When iron in an interstitial position in cubic BAs (charge +1, 3 unpaired electrons, no free-carrier scattering, 1e20 defects/cm³) is calculated with PBEsol (partly with r2SCAN force constants) + T-matrix and Boltzmann transport (remark: the same calculation in r2SCAN missed its lab check on dopants that give free carriers; leaves out scattering by the defect's spin or reorientation; rough, as its electronic state depends on the k-points; sensitive to a small gap between the defect's levels), the phonon thermal conductivity at 300 K including only the defect's force-constant perturbation and not its mass is 161 W/(m K).
We ran r2SCAN + T-matrix and Boltzmann transport on a zinc substitutional in cubic diamond (C) (neutral, 2 unpaired electrons) (remark: this method missed its lab check; leaves out scattering by the defect's spin or reorientation; rough, as its spin state depends on the k-points) and found that its 300 K lattice thermal conductivity at a defect density of 1E17 cm-3 is 2290 W/(m K), its lattice component of the thermal conductivity at 300 K with 1 × 10¹⁸ defects per cm³ is 1990 W/(m K), its phonon contribution to the thermal conductivity at 300 K with 1 × 10¹⁹ defects per cm³ is 1120 W/(m K) and its lattice thermal conductivity (LTC) with 1 × 10^20 defects/cm^3 at T = 300 K is 313 W/(m K).
We ran HSE06 (partly with r2SCAN force constants) + T-matrix and Boltzmann transport on rhodium incorporated on the carbon sublattice in 4H-SiC (4H polytype, quasi-cubic (k) C site, charge -1, Rh relaxed off the site, no free-carrier scattering, 1e20 defects/cm³, averaged over directions) (remark: the same calculation in r2SCAN missed its lab check on dopants that give free carriers; the defect's scattering is probably a little low; from a small supercell, whose images affect the defect strongly) and found that its κ_lat at 300 K with boundary scattering (L = 20 nm) is 23.4 W/(m K), its κ_lat at 300 K with boundary scattering (L = 100 nm) is 45.0 W/(m K) and its κ_lat at 300 K with boundary scattering (L = 1000 nm) is 70.1 W/(m K).
We ran HSE06 (partly with r2SCAN force constants) + T-matrix and Boltzmann transport on Ir on Zn's site in ZnInGaO4 in R3m (ordered model, charge +3, no free-carrier scattering, 1e20 defects/cm³, averaged over directions) (remark: the same calculation in r2SCAN missed its lab check on dopants that give free carriers; the defect's scattering is probably a little low; the real, disordered material conducts heat much less well) and found that its κ_lat at 300 K with boundary scattering (L = 20 nm) is 4.34 W/(m K), its κ_lat at 300 K with boundary scattering (L = 100 nm) is 6.75 W/(m K) and its κ_lat at 300 K with boundary scattering (L = 1000 nm) is 10.9 W/(m K).
When Zn on In's site in bixbyite In2O3 in Ia-3 (C2-symmetric In site, charge +3, 2 unpaired electrons, no free-carrier scattering, 1e20 defects/cm³) is calculated with r2SCAN + T-matrix and Boltzmann transport (remark: this method missed its lab check on dopants that give free carriers; the defect's scattering is probably a little low; leaves out scattering by the defect's spin or reorientation; rough, as an atom is too loosely held to be harmonic; sensitive to a small gap between the defect's levels), the κ_lat at 300 K with boundary scattering (L = 20 nm) is 3.13 W/(m K), the κ_lat at 300 K with boundary scattering (L = 100 nm) is 4.51 W/(m K) and the κ_lat at 300 K with boundary scattering (L = 1000 nm) is 6.35 W/(m K).
We ran r2SCAN + T-matrix and Boltzmann transport on a tellurium substitutional in diamond-cubic Ge in Fd-3m (charge +1, 1 unpaired electron, no free-carrier scattering, 1e20 defects/cm³) (remark: this method missed its lab check on dopants that give free carriers; leaves out scattering by the defect's spin or reorientation; sensitive to a small gap between the defect's levels) and found that its κ_lat at 300 K with boundary scattering (L = 20 nm) is 6.81 W/(m K), its κ_lat at 300 K with boundary scattering (L = 100 nm) is 12.8 W/(m K) and its κ_lat at 300 K with boundary scattering (L = 1000 nm) is 21.0 W/(m K).
We ran r2SCAN + T-matrix and Boltzmann transport on Ce on Ga's site in beta-Ga2O3 in C2/m (octahedral Ga site, charge +1, no free-carrier scattering, 1e20 defects/cm³, averaged over directions) (remark: this method missed its lab check on dopants that give free carriers; the defect's scattering is probably a little low) and found that its phonon thermal conductivity at 300 K with defect-induced force-constant changes but no mass difference is 14.0 W/(m K).
We ran PBEsol (partly with r2SCAN force constants) + T-matrix and Boltzmann transport on aluminum in an interstitial position in zinc-blende InP in F-43m (charge +2, 1 unpaired electron, no free-carrier scattering, 1e20 defects/cm³) (remark: the same calculation in r2SCAN missed its lab check on dopants that give free carriers; the defect's scattering is probably a little low; leaves out scattering by the defect's spin or reorientation) and found that its phonon thermal conductivity at 300 K including only the defect's force-constant perturbation and not its mass is 23.6 W/(m K).